First-principles data

1. bcc Mo(001) / Al-terminated CsCl-type RuAl(001) junction, bottom-to-top order, ≤2.8% strain, close-packed directions aligned: r2SCAN + Landauer transport (remark: this method missed its lab check on sharp joins of pure metals; an idealized interface; it has moments that may be an artifact) specific resistance 3.25 fΩ m², mean probability of electron backscattering into the lower Mo for incidence from that side 80.9 %, mean R for electrons entering the interface from the upper RuAl 81.3 %, specific Landauer conductance (per unit area) 0.2496 ×10¹⁵ S/m²
2. the aqueous reaction H2O + SiH3(NHSiH3) → SiH3(NH2) + SiH3(OH), undissociated molecules at 1 mol/L in pure water, no explicit solvent: PBE0-D3(BJ)/SMD//B3LYP-D4 (remark: checked against only a few measurements) ΔG<sub>rxn</sub> at 25 °C -26.4 kJ/mol
3. isolated neutral Cr–Y atom pair, lowest state found, referenced to the free atoms: scalar-relativistic LDA (remark: not checked against measurements) interaction energy ΔE<sub>int</sub> at 2 Å -1.894 eV, interaction energy ΔE<sub>int</sub> at 2.2 Å -1.865 eV
4. initially bare AlN(10-10), after adsorbing 13.0 Cl per nm², reaction 1/2 Cl2(g) → Cl(surface), 0.93 nm² cell: r2SCAN+rVV10 (remark: not checked against measurements; a rebuilt layer, which a real surface needn't reach) mean ΔE<sub>rxn</sub> from zero up to this coverage -1.30 eV, average reaction energy from 8.6 per nm² to this coverage -0.57 eV
5. monoclinic TaSe<sub>3</sub> (tantalum triselenide) (#11), r²SCAN geometry, b < a < c setting: r2SCAN + spin-orbit coupling + Boltzmann transport with a constant mean free path (remark: the same calculation in r2SCAN missed its lab check; without dispersion, so weakly bound layers or chains may lie too far apart; its Fermi surface is small, so slight doping could change this greatly; the mean Hall coefficient's sign depends on the scattering that is assumed; so anisotropic that a polycrystal's value can lie far from the mean) direction-averaged ordinary low-field Hall coefficient R<sub>H</sub> at 295 K (negative for electrons) 46.0 ×10⁻¹⁰ m³/C
6. hcp-Ru asymmetric 70° (10 -6 -4 1)/(8 -6 -2 -9) grain boundary with F impurities, energetically lowest configuration sampled, 3.97 solute atoms per square nanometre: RPBE (remark: not checked against measurements; the solute changed the boundary's structure; a lower structure may exist) average segregation energy per solute atom, referenced to the solute's most stable site in bulk Ru (negative = bound) -3.30 eV
7. (2H)_O in low-density a-InGaZnO<sub>4</sub> (density 5.53 g/cm³), site-averaged value: HSE06 (relaxed in HSE06) + transition-state theory with r2SCAN prefactors (remark: a learned potential made the glass; not checked against measurements) decimal logarithm of the per-second rate of the lowest-barrier step from two metal-bonded H to one metal-bonded H plus a hydroxyl group at 100 °C, charge 0 -7.3, decimal logarithm of the per-second rate of the lowest-barrier step from two metal-bonded H to one metal-bonded H plus a hydroxyl group at 250 °C, charge 0 -1.4, decimal logarithm of the per-second rate of the lowest-barrier step from two metal-bonded H to one metal-bonded H plus a hydroxyl group at 400 °C, charge 0 1.9
8. Re(0001) + 1.0 F nm⁻² (terrace), etch step *ReF2 + *F → ReF3(g) (the Re is an adatom, and takes F from the terrace), 1.05 nm² surface cell: r2SCAN+rVV10 (remark: not checked against measurements; the open-shell product is less sure) ΔE<sub>r</sub> for forming the separated products 5.17 eV, E<sub>des</sub>(product) 5.13 eV
9. the gas-phase reaction BMe2(OSiH3) → BMe2 + OSiH3: ωB97M(2)//PBE0-D3(BJ) (remark: not checked against measurements) reaction enthalpy for bond cleavage at 298 K 629.2 kJ/mol
10. gas-phase dissociation tBuOH⁺ → CH3C(CH2)(CH3)OH + H⁺, parent molecule: tert-butanol: ωB97M-V//ωB97X-D3(BJ) (remark: not checked against measurements) dissociation energy D_0 8.20 eV
11. InP (indium phosphide), complex of a hydrogen interstitial and indium-site beryllium, charge 0, C3v symmetry, atom: the defect's Be, with 1 H and 3 P as neighbours: DFT-r2SCAN (remark: further local modes may be missing) ω<sub>E</sub> (stiffest axis, all other atoms clamped) 507 cm⁻¹, middle principal Einstein frequency of the atom with the rest of the lattice held fixed 506 cm⁻¹, Einstein wavenumber along the softest principal axis (all other atoms fixed) 301 cm⁻¹
12. amorphous In-Ga-Zn oxide (In:Ga:Zn = 2:1:1), O atom (bonded to 3 In and 1 Zn; 3.76 Å from the defect) at interstitial H (charge +1; as a hydroxyl; nearest metals Ga at 2.5 Å, In at 2.6 Å, In at 2.6 Å, Zn at 2.8 Å and In at 2.9 Å): LAK on r2SCAN geometries (remark: such values missed their lab check; a learned potential made the glass; the sign means little, as η is near 1) ¹⁷O quadrupole coupling constant (C_Q) 1.53 MHz
13. reaction 3 Ni2Si(s) + Ni(PF3)4(g) → 1/3 Ni5P4(s) + 8/3 Ni2P(s) + 3 SiF4(g): r2SCAN+rVV10//rev-vdW-DF2 (remark: this method missed its lab check, putting depositions too far uphill) electronic energy of reaction -9.06 eV, free energy change of the reaction at 200 °C, 1 bar of each gas -10.42 eV, free energy change of the reaction at 300 °C, 1 bar of each gas -10.67 eV, free energy change of the reaction at 400 °C, 1 bar of each gas -10.92 eV
14. freestanding (-111)-oriented monoclinic HfO<sub>2</sub> (P21/c) thin film with a thickness of 6 cation layers, Hf-site Lu doping in the second metal layer, 2 Lu and 1 vacant O site per 44 Å² of film, uncapped: one-shot HSE06 on r2SCAN+rVV10 orbitals and geometries (remark: not checked against measurements; the k-mesh can miss a band edge; 4f levels left out) ionisation energy at the face closer to the dopants 7.10 eV, VBM depth below the far-side vacuum level 7.27 eV, electron affinity (EA) at the face closest to the dopants 1.98 eV, E<sub>vac</sub> − E<sub>CBM</sub> at the far surface 2.14 eV, theoretical band gap (counting any surface states) 5.13 eV
15. the gas-phase reaction [CaBr2]2 → 2 CaBr2: CCSD(T)//PBE0-D3(BJ) (remark: not checked against measurements) enthalpy of dissociation at 298 K 209.2 kJ/mol
16. Ge-Ge bond cleavage in GeH<sub>2</sub>(OH)-GeH<sub>3</sub> (a cluster model of germanium) by OH⁻ in aqueous solution, 3 additional explicit water molecules, 1 M etchant, associative mechanism: ωB97M-V/SMD//B3LYP-D4 (remark: this method missed its lab check; ωB97M-V's barriers for Ge and SiGe are far above those from measured etch rates) largest free energy barrier at 25 °C measured from the reactants or any preceding minimum 78.4 kJ/mol, base-10 logarithm of the per-bond Eyring rate in s⁻¹ at 25 °C and an etchant concentration of 1 mol L⁻¹ -0.9, per-bond log_10(k<sub>TST</sub>/L mol⁻¹ s⁻¹) at 25 °C in the dilute limit -0.9
17. corundum (aluminum oxide), complex of an oxygen vacancy defect and oxygen-site chlorine, charge 0, spin 1/2, about C1 symmetry, nucleus: Cl with 4 Al at 2.17 to 2.33 Å, part of the defect, 2.27 Å from the atom with the most spin: DFT-HSE06 (remark: the isotropic part lacks core polarization; in a test radical the isotropic part was over 25% off the all-electron value) Fermi contact term for ³⁵Cl 16.1 MHz, axial part b of the chlorine-35 hyperfine interaction (where A∥ = a + 2b) 0.96 MHz
18. h-BN-like Al<sub>0.67</sub>Sc<sub>0.33</sub>N with 16.7% La substitution on the cation sublattice, layers constrained to be planar, in-plane cell vectors of the wurtzite phase's (0001) plane scaled by +2% biaxial strain, one special quasi-random Al<sub>24</sub>Sc<sub>16</sub>La<sub>8</sub>N<sub>48</sub> cell: r2SCAN+rVV10 effective CN of Al 3.6, average length of bonds to Al 1.914 Å, effective CN of Sc 4.4, average length of bonds to Sc 2.114 Å, effective CN of La 4.4, average length of bonds to La 2.365 Å
19. vacant O site at the 180° domain wall lying in the (010) plane of the polar o-phase (Pca2₁) of Hf<sub>0.5</sub>Zr<sub>0.5</sub>O<sub>2</sub>, with the tetragonal pattern kept and the polar layers in register, cations ordered in planes that alternate along c, at +1% biaxial strain across the polar axis, charge 0, defect at (0.25, 0.75, 0.25) of the non-polar parent's cell, 3-fold O site, one defect per 53 Å² of wall: LDA on r2SCAN+rVV10 geometries (remark: not checked against measurements) trapping energy of the defect at the domain wall, positive if attractive 0.051 eV, absolute value of the defect energy difference between the two domains 0.009 eV
20. the product complex of the gas-phase ligand exchange IrF6 + SiH2Cl2 → IrClF5 + SiH2ClF, quartet: r2SCAN-D4//ωB97X-D3(BJ) (remark: not checked against measurements; strong spin-orbit coupling is left out) H − H(separated reactants) at 298 K -49.7 kJ/mol
21. gaseous TiCp(NMe2)⁻, quartet, anion of: (cyclopentadienyl)(dimethylamido)titanium: B2GP-PLYP-D3(BJ)//ωB97X-D3(BJ) (remark: the doublet is spin-contaminated, so the true gap may differ much; a ground state's spin is unsure; more diffuse functions might bind the anion more) ΔE<sub>elec</sub> (doublet − quartet) 0.13 eV
22. tetragonal GeSi<sub>3</sub> (#115), titanium interstitial, ordered alloy: DD-RSH-CAM (remark: a lower state may be missing; a charge may not be stable; this method missed its lab check) most positive thermodynamically stable charge state 2 e
23. Si (silicon), complex of an oxygen interstitial and a substitutional aluminum impurity, charge 0, spin 1/2, about Cs symmetry, nucleus: O with 1 Si at 1.61 Å and 1 Al at 1.69 Å, part of the defect, 2.86 Å from the atom with the most spin: PBEsol on HSE06 geometries (remark: this charge is never the stable one; probably depends on the cell's size; sensitive to the k-mesh; rough, as it's sensitive to the k-mesh) ¹⁷O Fermi contact term -7.79 MHz, ¹⁷O dipolar hyperfine coupling T (A∥ = a<sub>iso</sub> + 2T) -1.52 MHz
24. fragmentation of BrF into bromine and fluorine atoms in the vapor phase: B2GP-PLYP-D3(BJ)//ωB97X-D3(BJ) (remark: not checked against measurements) bond dissociation energy at 0 K 2.39 eV
25. electron-impact fragmentation of SnClI<sub>3</sub> gas into the cation SnI<sub>3</sub>⁺ and the atomic anion Cl⁻: PBE0-D3(BJ)//ωB97X-D3(BJ) (remark: not checked against measurements) thermochemical threshold E<sub>th</sub>(0 K) 7.51 eV
26. gaseous TiCl2(OEt)⁻, triplet, anion of: dichloro(ethoxo)titanium: ωB97X-D3(BJ) distance from central Ti to ligand Cl 2.377 Å, Ti–O distance 1.859 Å, angle between two Ti–Cl bonds 114 degrees, smallest angle subtended at titanium by its chlorine and oxygen neighbours 122 degrees, widest Cl–Ti–O angle 124 degrees
27. organosilicate glass (SiCOH) with two methyl groups to three Si (modelled as Si27C18O45H54), reaction Si-O + HBr → Si-Br + H-O of one molecule with one Si-O bond, at one 1.61 Å bond picked as typical, with the attacked Si bonded to 4 O, and the leaving O to 2 Si at an angle of 145° to the bond, with the molecule beside it, before it reacts: r2SCAN+rVV10 (remark: the glass is a bond-switching model) leaving-group distance d(Si–O_lg) at the attacked Si 1.61 Å, distance from the molecule-derived Br to the attacked Si site 4.43 Å, interatomic distance between the reacting molecule's Br and the migrating H 1.45 Å, d(O_leaving–H_transferred) 4.26 Å
28. amorphous In-Ga-Zn oxide (In:Ga:Zn = 1:1:4), Zn atom (bonded to 4 O; 3.19 Å from the defect) at interstitial H (charge -1; as a hydroxyl; nearest metals Ga at 2.5 Å, In at 2.5 Å, In at 2.6 Å, In at 2.7 Å and Zn at 2.8 Å): LAK on r2SCAN geometries (remark: such values missed their lab check; a learned potential made the glass; it may ionize in a larger cell; metals trap two of the electrons, and in HSE06 such forms are almost never as stable as charge +1; includes a lasting rearrangement of the glass) ⁶⁷Zn quadrupole coupling constant (C_Q) 25.3 MHz
29. detachment of PF<sub>2</sub> from surface-bound Mo(PF<sub>2</sub>), with both PF<sub>2</sub> and Mo staying adsorbed, on Mo(110): rev-vdW-DF2 (remark: this method missed its lab check; the saddle has no imaginary mode on a rigid slab) activation barrier relative to the adsorbed reactant 0.15 eV
30. near-interface Si dangling bond with three O neighbours in SiO<sub>2</sub>/Si(001) (model 2), 2.6 Å into the amorphous SiO2 from interface 1, total charge 0, reaction: Si-H + NH3 → Si-NH2 + H2: HISS (remark: one path at one site in one model; an end point may not be fully relaxed; more than one step, with one saddle converged; not checked against measurements) energy barrier from the initial state to the transition state 2.23 eV, energy of the transition state relative to the final state 2.46 eV
31. gas-phase dissociative electron attachment e⁻ + MoOCl(OEt) → MoCl(OEt)⁻ + O: CCSD(T)//ωB97X-D3(BJ) (remark: not checked against measurements; a large triples correction) thermochemical threshold E<sub>th</sub>(0 K) 5.36 eV
32. C<sub>2</sub>H<sub>5</sub> adsorbed on the Rh (111) facet: RPBE//rev-vdW-DF2 (remark: the same calculation in rev-vdW-DF2 missed its lab check) formation energy referenced to gas-phase CH<sub>4</sub> and H<sub>2</sub> 1.75 eV